Simulation summary

compound & symmetry & system & theory & remark & ω$_{max}$(Γ) [cm^-1] \\
\hline
CdHfO3 & Cmcm & on the lattice of CaHfO3 & MACE-MPA-0 (machine-learned potential) & without LO-TO splitting & 683 \\